Calculated properties

rhombohedral Ga₃AlAs₄ (R3m) by PBEsol => lattice parameter a 4.005 Å, unit-cell edge length c 39.23 Å, volumetric mass density 4.898 g cm⁻³, average nearest-neighbor distance 2.451 Å, shortest Ga–neighbor distance in the first coordination shell 2.449 Å, distance from gallium to the furthest atom in its first coordination sphere 2.455 Å
trigonal Al₃AsSb₂ (P3m1), +3% uniaxial strain along [11-20] by PBE => lattice parameter a 4.279 Å, unit-cell edge length c 21.06 Å, volumetric mass density 3.896 g cm⁻³, average nearest-neighbor distance 2.591 Å, shortest As–neighbor distance in the first coordination shell 2.500 Å, distance from arsenic to the furthest atom in its first coordination sphere 2.611 Å
orthorhombic Sb₃InO₄Se₂ (Amm2), at 8 GPa by PBEsol => lattice parameter a 5.144 Å, b-axis length 5.145 Å, unit-cell edge length c 11.50 Å, volumetric mass density 7.662 g cm⁻³, average nearest-neighbor distance 2.315 Å, shortest O–neighbor distance in the first coordination shell 2.132 Å
monoclinic Mn₃FeCr₈O₁₆ (Cm) by PBE+U => lattice parameter a 10.46 Å, b-axis length 6.096 Å, unit-cell edge length c 10.46 Å, lattice parameter β (conventional cell) 108.8 °
tetragonal LuTaO₄ (lutetium tantalate) (P4̄m2), at 15 GPa by PBE => lattice parameter a 3.511 Å, unit-cell edge length c 5.201 Å, volumetric mass density 10.88 g cm⁻³, average nearest-neighbor distance 2.075 Å, shortest Lu–neighbor distance in the first coordination shell 2.135 Å, distance from lutetium to the furthest atom in its first coordination sphere 2.135 Å; vs experiment: LuTaO4 (phase not stated) at ambient pressure: density = 9.75 g/cm³
Pt3S2Se4 (P-3m1), +0.75% uniaxial strain along [11-20] by PBE+D3(BJ) => lattice parameter a 3.706 Å, unit-cell edge length c 14.28 Å, volumetric mass density 9.391 g cm⁻³, average nearest-neighbor distance 2.474 Å, shortest Pt–neighbor distance in the first coordination shell 2.434 Å, distance from platinum to the furthest atom in its first coordination sphere 2.516 Å
triclinic SiGeO₄ (P1), at 2 GPa by r2SCAN => lattice parameter a 4.826 Å, unit-cell edge length c 6.660 Å, volumetric mass density 2.847 g cm⁻³, average nearest-neighbor distance 1.645 Å, shortest Si–neighbor distance in the first coordination shell 1.607 Å, distance from silicon to the furthest atom in its first coordination sphere 1.633 Å
CdSnO2 (P4mm) by rVV10 => lattice parameter a 4.030 Å, unit-cell edge length c 4.417 Å, volumetric mass density 6.091 g cm⁻³, average nearest-neighbor distance 2.245 Å
monoclinic Ga₂Al₂SiO₈ (Cm), -0.75% biaxial strain in the (001) plane by r2SCAN => lattice parameter a 11.97 Å, b-axis length 2.879 Å, unit-cell edge length c 9.203 Å, volumetric mass density 4.505 g cm⁻³, average nearest-neighbor distance 1.789 Å, shortest Ga–neighbor distance in the first coordination shell 1.802 Å
trigonal MgZnO₂ (P3m1), -3% uniaxial strain along [11-20] by PBEsol => lattice parameter a 3.272 Å, unit-cell edge length c 5.179 Å, volumetric mass density 4.300 g cm⁻³, average nearest-neighbor distance 1.966 Å, shortest Zn–neighbor distance in the first coordination shell 1.976 Å, distance from zinc to the furthest atom in its first coordination sphere 1.978 Å
tetragonal Co₃Pt₂Si₁₀ (I4/mmm) by r2SCAN => lattice parameter a 3.789 Å, unit-cell edge length c 28.70 Å, volumetric mass density 6.835 g cm⁻³, average nearest-neighbor distance 2.324 Å, shortest Co–neighbor distance in the first coordination shell 2.286 Å, distance from cobalt to the furthest atom in its first coordination sphere 2.323 Å
Na5GdO4 (Pmmn) by PBE+U => lattice parameter a 7.605 Å, b-axis length 7.949 Å, unit-cell edge length c 5.592 Å